Calculated properties

When A-site-ordered perovskite AgCu₃V₄O₁₂ is calculated with r2SCAN, the ωp is 2.15 eV, the Fermi-surface rms average of vF is 2.60 ×10⁵ m/s, the resistivity–mean free path product (ρλ) is 29.8 ×10⁻¹⁶ Ω m² and the spin polarisation of the current is 100 %.
When Pm₅Co₂O₁₂ [C2/m] is calculated with r²SCAN+U (remark: 4f levels left out), the calculated E_gap is 0.00 eV.
We ran r2SCAN on ordered Cd₀.₅Zn₀.₅O [R3m] and found that its Vzz(Cd) is -2.96 ×10²¹ V/m², its EFG asymmetry parameter η at the Cd site is 0.00, its Vzz(Zn) is -1.68 ×10²¹ V/m², its EFG asymmetry parameter η at the Zn site is 0.00, its magnitude of the Zn quadrupole coupling constant is 4.96 MHz and its highest Zn NQR frequency is 1.49 MHz.
We ran r²SCAN+rVV10 on Sc₆Bi₅Sb [C2/m] and found that its average Bader volume per Sc atom is 12.6 Å^3, its average Bader volume per Bi atom is 40.5 Å^3 and its average Bader volume per Sb atom is 39.6 Å^3.
When Rb2EuP4O12 [I-4] is calculated with r2SCAN, the width of the fully spin-polarized energy window below the VBM is 5.71 eV and the absolute difference between majority- and minority-spin CBM energies is 0.06 eV.
When Mg5Ga [Cmmm] is calculated with r2SCAN, the number of electrons in occupied 4s states per Ga atom is 1.7, the gallium 4s band centre (filled states only, Fermi level at zero) is -6.12 eV, the number of electrons in occupied 4p states per Ga atom is 3.6 and the gallium 4p band centre (filled states only, Fermi level at zero) is -2.50 eV.
When CrRu₂ [C2/m] is calculated with r2SCAN, the average Bader volume per Cr atom is 10.2 Å^3 and the average Bader volume per Ru atom is 14.9 Å^3.
We ran r2SCAN on NiRh₄Zn₃ [Pmmm] and found that its V/N is 13.1 Å³/atom.